{"formula": "rhombohedral SrCaC2O6", "sg": "R-3", "xc": "SCAN+rVV10", "hole mass (harmonic mean over directions) [m_e]": 2.694}
{"formula": "monoclinic K4H2ClBr", "sg": "P2/m", "case": "at 6 GPa", "xc": "LAK", "volume [Å³ per atom]": 22.3}
{"formula": "triclinic ordered TaSb0.25As1.75", "sg": "P1", "xc": "GGA-PBEsol", "formation energy [eV per atom]": -0.47}
{"formula": "trigonal AlBN2", "sg": "P3m1", "case": "at 2.5 GPa", "xc": "GGA-PBEsol", "remark": "without LO-TO splitting", "highest zone-center phonon [cm⁻¹]": 1027}
{"formula": "rhombohedral Ag2ZnIn", "sg": "R3m", "xc": "r²SCAN", "density of states within about 0.2 eV of the Fermi level [states/eV per atom]": 0.312, "mean Fermi velocity [10⁵ m/s]": 11.34, "Drude plasma energy (mean over directions) [eV]": 7.646, "Drude plasma energy (in the basal plane) [eV]": 7.936, "Drude plasma energy (along c) [eV]": 7.031, "resistivity times mean free path, ρλ (mean over directions) [10⁻¹⁶ Ω m²]": 10.49}
{"formula": "ScPdNi4", "sg": "F-43m", "case": "-3% uniaxial strain along [110]", "xc": "GGA-PBEsol", "lowest optical phonon at the zone centre (negative if imaginary) [cm⁻¹]": 116.2}
{"formula": "triclinic CaPb3Ga4O10", "sg": "P1", "xc": "SevenNet-0 (machine-learned potential)", "lowest optical phonon at the zone centre (negative if imaginary) [cm⁻¹]": 27.48}
{"formula": "chalcopyrite AgGaS2", "sg": "I-42d", "case": "+0.75% uniaxial strain along [001]", "xc": "DD-r²SCANH", "calculated band gap [eV]": 2.61, "experiment": "unstrained AgGaS2 (chalcopyrite, I-42d): band gap = 2.73 eV (300 K)"}
{"formula": "orthorhombic KLiO", "sg": "Cmce", "xc": "evGW0@r²SCAN", "calculated smallest direct gap [eV]": 5.068}
{"formula": "rhombohedral GaPTe2", "sg": "R-3m", "xc": "DFT-LDA", "density of states within about 0.2 eV of the Fermi level [states/eV per atom]": 0.233, "mean Fermi velocity [10⁵ m/s]": 5.340}
{"formula": "Sn2GePb5", "sg": "Pm", "xc": "PET-MAD-S 1.6 (machine-learned potential)", "bulk modulus [GPa]": 38}
{"formula": "monoclinic LuYO3", "sg": "P21/m", "xc": "GGA-PBEsol", "static dielectric constant": 12.5}
{"formula": "tetragonal LaRuSi3", "sg": "I4mm", "xc": "HSE12s", "volume [Å³ per atom]": 17.8}
{"formula": "tetragonal Fe2CoPtNi2", "sg": "P4mm", "case": "ε_biax = -0.8% in the (110) plane", "xc": "r²SCAN+rVV10", "calculated band gap [eV]": 0.00}
{"formula": "monoclinic Cd2HgZnSe4", "sg": "Cm", "case": "ε_biax = +0.8% in the (001) plane", "xc": "r²SCAN", "lowest optical phonon at the zone centre (negative if imaginary) [cm⁻¹]": 24.68}
{"formula": "tetragonal MnIn", "sg": "P4/mmm", "xc": "HSE", "volume [Å³ per atom]": 20.4}
{"formula": "CuScSn", "sg": "P63mc", "xc": "GGA-PBEsol", "lowest optical phonon at the zone centre (negative if imaginary) [cm⁻¹]": 99.43}
{"formula": "tetragonal CdCuOS", "sg": "P4/nmm", "xc": "optB88-vdW", "volume [Å³ per atom]": 16.5}
{"formula": "rhombohedral InAl4P3Sb2", "sg": "R3m", "xc": "PET-OMAD-S (machine-learned potential)", "bulk modulus [GPa]": 64}
{"formula": "tetragonal MoRuNi2", "sg": "I-4m2", "xc": "DFT-LDA", "density of states within about 0.2 eV of the Fermi level [states/eV per atom]": 1.029, "mean Fermi velocity [10⁵ m/s]": 2.637}
{"formula": "ScCu2Al3", "sg": "P6/mmm", "xc": "AM05", "remark": "doubtful: it includes the strain energy of another functional's geometry", "formation energy [eV per atom]": -0.33}
{"formula": "cubic Nb3Bi", "sg": "Pm-3n", "xc": "PBEsol+DMFT", "largest lasting moment of a d shell in the paramagnet [μB]": 0.059, "largest instantaneous moment of a d shell [μB]": 1.744, "mass enhancement of the quasiparticles": 1.114}
{"formula": "orthorhombic ZrSi2C3", "sg": "Imm2", "case": "uniaxial strain ε = +3% along [010]", "xc": "r²SCAN", "volume [Å³ per atom]": 12.2}
{"formula": "Rb2HgSe", "sg": "Fm-3m", "xc": "mTASK", "calculated band gap [eV]": 3.69}